Computed values

TaS2, sheet, +0.75% biaxial strain in its plane by PET-MAD-S 1.6 (machine-learned potential) (remark: without LO-TO splitting) → highest zone-center phonon 356 cm⁻¹
calcite-type FeCO3, uniaxially strained by +3% along [1-100], zero transverse strain by DFT-PBEsol → density of states within about 0.2 eV of the Fermi level 0.939 states/eV per atom, spin polarisation near the Fermi level -100 %, largest spin moment on one atom 3.400 μB, energy relative to the unstrained cell 5.309 meV/atom, uniaxial stress, positive in tension 6.090 GPa; vs measured: unstrained FeCO3 (calcite type, R-3c): ordered moment 5 μB (for Fe, neutron diffraction)